Computed values

A Ga atom (bonded to 4 O at 1.82 to 1.88 Å) (the 3rd highest in coupling of 3 such) in Ga-Zn-O in the amorphous phase (Ga:Zn at. ratio 1:1) (quenched structure 4, no defects) was studied in HSE06 on r2SCAN geometries (remark: such values missed their lab check; a learned potential made the glass; the sign means little, as η is near 1), where its C_Q(⁷¹Ga) equals 10.0 MHz.
Within HSE06 on r2SCAN geometries, a Ga atom (bonded to 4 O; 3.23 Å from the defect) at interstitial H (charge +1; as a hydroxyl; nearest metals Zn at 2.5 Å, Ga at 2.5 Å, Ga at 2.6 Å, Zn at 2.6 Å and Ga at 2.7 Å) in amorphous In-Ga-Zn oxide (In:Ga:Zn = 1:4:1) (remark: such values missed their lab check; a learned potential made the glass; the sign means little, as η is near 1) is found to have a C_Q(⁷¹Ga) of 8.8 MHz.
A Ga atom (bonded to 4 O; 3.32 Å from the defect) at interstitial H (charge -1; as H on metal; nearest metals Ga at 1.8 Å, In at 1.9 Å, Ga at 3.1 Å, Ga at 3.3 Å and Ga at 3.3 Å) in amorphous In-Ga-Zn oxide (In:Ga:Zn = 1:3:2) was studied in HSE06 on r2SCAN geometries (remark: such values missed their lab check; a learned potential made the glass; usually not the lowest form at this charge; includes a lasting rearrangement of the glass), where its C_Q(⁷¹Ga) equals -9.6 MHz.
Within HSE06 on r2SCAN geometries, a Ga atom (bonded to 4 O; to 5 O without the defect; 2.46 Å from the defect) at an O vacancy (charge +2; the missing O was bonded to 3 Ga; nearest metals Ga at 1.8 Å, Ga at 2.5 Å, Ga at 2.5 Å, Ga at 2.5 Å and Ga at 3.1 Å) in a-Ga2O3 (remark: such values missed their lab check; a learned potential made the glass; includes a lasting rearrangement of the glass) is found to have a C_Q(⁷¹Ga) of 19.8 MHz.